{"compound": "Mg8ZnN6", "space_group": "P-1", "method": "the study of doping limits (r2SCAN, against HSE06's band edges)", "p-type pinning level E_pin − E_VBM [eV]": 1.47, "n-type doping limit below the conduction band minimum [eV]": -0.07}
{"compound": "alpha-B", "space_group": "#166", "method": "the study of doping limits (r2SCAN, against HSE06's band edges)", "p-type pinning level E_pin − E_VBM [eV]": -1.08, "n-type doping limit below the conduction band minimum [eV]": -0.36, "lesser of the p-type doping limit above EV and the n-type doping limit below EC [eV]": -1.08}
{"compound": "ZnLa2O4", "space_group": "#138", "method": "the study of doping limits (r2SCAN, against HSE06's band edges)", "p-type pinning level E_pin − E_VBM [eV]": -0.21, "n-type doping limit below the conduction band minimum [eV]": 1.569}
{"compound": "In2SrO4", "space_group": "#227", "method": "the study of doping limits (r2SCAN, against HSE06's band edges)", "p-type pinning level E_pin − E_VBM [eV]": 1.87, "n-type doping limit below the conduction band minimum [eV]": -0.77}
{"compound": "Zn4MgO5", "space_group": "#36", "method": "the study of doping limits (r2SCAN, against HSE06's band edges)", "p-type pinning level E_pin − E_VBM [eV]": 0.14, "n-type doping limit below the conduction band minimum [eV]": -1.51, "lesser of the p-type doping limit above EV and the n-type doping limit below EC [eV]": -1.51}
{"compound": "Zn2CdO3", "space_group": "#36", "method": "the study of doping limits (r2SCAN, against HSE06's band edges)", "p-type pinning level E_pin − E_VBM [eV]": 0.22, "n-type doping limit below the conduction band minimum [eV]": -1.67, "lesser of the p-type doping limit above EV and the n-type doping limit below EC [eV]": -1.67}
{"compound": "SnPO4F", "space_group": "#15", "method": "the study of doping limits (r2SCAN, against HSE06's band edges)", "p-type pinning level E_pin − E_VBM [eV]": 1.26, "n-type doping limit below the conduction band minimum [eV]": 0.66}
{"compound": "2H-CuYO2", "space_group": "#194", "method": "the study of doping limits (r2SCAN, against HSE06's band edges)", "p-type pinning level E_pin − E_VBM [eV]": -0.03}
{"compound": "Ag2MgGeTe4", "space_group": "I-4", "method": "the study of doping limits (r2SCAN, against HSE06's band edges)", "p-type pinning level E_pin − E_VBM [eV]": 0.14, "n-type doping limit below the conduction band minimum [eV]": 0.44, "lesser of the p-type doping limit above EV and the n-type doping limit below EC [eV]": 0.14}
{"compound": "MgB7", "space_group": "#74", "method": "the study of doping limits (r2SCAN, against HSE06's band edges)", "p-type pinning level E_pin − E_VBM [eV]": -0.03, "n-type doping limit below the conduction band minimum [eV]": 0.26}
{"compound": "AlSiCN", "space_group": "#31", "method": "the study of doping limits (r2SCAN+rVV10, against HSE06's band edges)", "p-type pinning level E_pin − E_VBM [eV]": 0.62, "n-type doping limit below the conduction band minimum [eV]": 0.41}
{"compound": "β-GaInO3", "method": "the study of doping limits (r2SCAN+rVV10, against HSE06's band edges)", "p-type pinning level E_pin − E_VBM [eV]": 0.80, "n-type doping limit below the conduction band minimum [eV]": -1.68, "lesser of the p-type doping limit above EV and the n-type doping limit below EC [eV]": -1.68}
{"compound": "BiTbO2Cl2", "space_group": "#129", "method": "the study of doping limits (r2SCAN+rVV10, against HSE06's band edges)", "p-type pinning level E_pin − E_VBM [eV]": 0.53, "n-type doping limit below the conduction band minimum [eV]": 0.73}
{"compound": "AlMg2CuSe4", "space_group": "#31", "method": "the study of doping limits (r2SCAN, against HSE06's band edges)", "p-type pinning level E_pin − E_VBM [eV]": 0.73, "n-type doping limit below the conduction band minimum [eV]": 1.09, "lesser of the p-type doping limit above EV and the n-type doping limit below EC [eV]": 0.73}
{"compound": "TiPb3O5", "space_group": "#59", "method": "the study of doping limits (r2SCAN+rVV10, against HSE06's band edges)", "p-type pinning level E_pin − E_VBM [eV]": 0.38, "n-type doping limit below the conduction band minimum [eV]": 0.55}
{"compound": "Zr3SnO8", "space_group": "P1", "method": "the study of doping limits (r2SCAN, against HSE06's band edges)", "p-type pinning level E_pin − E_VBM [eV]": 1.23, "n-type doping limit below the conduction band minimum [eV]": 0.68}
{"compound": "chalcopyrite AlCuTe2", "method": "the study of doping limits (r2SCAN+rVV10, against HSE06's band edges)", "p-type pinning level E_pin − E_VBM [eV]": -0.33, "n-type doping limit below the conduction band minimum [eV]": 1.44}
{"compound": "K2N2O5", "space_group": "#1", "method": "the study of doping limits (r2SCAN+rVV10, against HSE06's band edges)", "p-type pinning level E_pin − E_VBM [eV]": 2.53}
{"compound": "In5AsP4", "space_group": "I-4", "method": "the study of doping limits (r2SCAN+rVV10, against HSE06's band edges)", "p-type pinning level E_pin − E_VBM [eV]": -0.45, "n-type doping limit below the conduction band minimum [eV]": -0.911}
{"compound": "AlIn2P3", "space_group": "#44", "method": "the study of doping limits (r2SCAN+rVV10, against HSE06's band edges)", "p-type pinning level E_pin − E_VBM [eV]": -0.25, "n-type doping limit below the conduction band minimum [eV]": -0.23}
{"compound": "MgCd3S4", "space_group": "Pmn21", "method": "the study of doping limits (r2SCAN, against HSE06's band edges)", "p-type pinning level E_pin − E_VBM [eV]": 0.12, "n-type doping limit below the conduction band minimum [eV]": -0.61}
{"compound": "double perovskite Ba2MgWO6", "space_group": "Fm-3m", "method": "the study of doping limits (r2SCAN, against HSE06's band edges)", "p-type pinning level E_pin − E_VBM [eV]": 0.94, "n-type doping limit below the conduction band minimum [eV]": -0.10}
{"compound": "CdAlSbTe", "space_group": "Pca21", "method": "the study of doping limits (r2SCAN+rVV10, against HSE06's band edges)", "p-type pinning level E_pin − E_VBM [eV]": 0.26, "n-type doping limit below the conduction band minimum [eV]": 0.40}
{"compound": "Al2CaO4", "space_group": "#14", "method": "the study of doping limits (r2SCAN+rVV10, against HSE06's band edges)", "p-type pinning level E_pin − E_VBM [eV]": 1.55, "n-type doping limit below the conduction band minimum [eV]": 0.15}
{"compound": "SnCdAg2Se3S", "space_group": "#1", "method": "the study of doping limits (r2SCAN+rVV10, against HSE06's band edges)", "p-type pinning level E_pin − E_VBM [eV]": 0.40, "n-type doping limit below the conduction band minimum [eV]": 0.101}
{"compound": "cubic Ti3Zn2O8", "method": "the study of doping limits (r2SCAN, against HSE06's band edges)", "p-type pinning level E_pin − E_VBM [eV]": 2.32, "n-type doping limit below the conduction band minimum [eV]": 0.05}
{"compound": "GaDyO3", "space_group": "#62", "method": "the study of doping limits (r2SCAN, against HSE06's band edges)", "p-type pinning level E_pin − E_VBM [eV]": 1.09, "n-type doping limit below the conduction band minimum [eV]": 1.202}
{"compound": "ScBiO4", "space_group": "#65", "method": "the study of doping limits (r2SCAN, against HSE06's band edges)", "p-type pinning level E_pin − E_VBM [eV]": 1.32, "n-type doping limit below the conduction band minimum [eV]": -0.53}
{"compound": "Nd2BaS4", "space_group": "#122", "method": "the study of doping limits (r2SCAN, against HSE06's band edges)", "p-type pinning level E_pin − E_VBM [eV]": 1.43, "n-type doping limit below the conduction band minimum [eV]": 0.12}
{"compound": "Sn2GeO6", "space_group": "#136", "method": "the study of doping limits (r2SCAN+rVV10, against HSE06's band edges)", "p-type pinning level E_pin − E_VBM [eV]": 0.65, "n-type doping limit below the conduction band minimum [eV]": -1.98}
{"compound": "PrAsO3", "space_group": "#14", "method": "the study of doping limits (r2SCAN+rVV10, against HSE06's band edges)", "p-type pinning level E_pin − E_VBM [eV]": 0.71, "n-type doping limit below the conduction band minimum [eV]": 1.36}
{"compound": "Cu2MgSiSe3S", "space_group": "Pmn21", "method": "the study of doping limits (r2SCAN, against HSE06's band edges)", "p-type pinning level E_pin − E_VBM [eV]": 0.19, "n-type doping limit below the conduction band minimum [eV]": 1.45}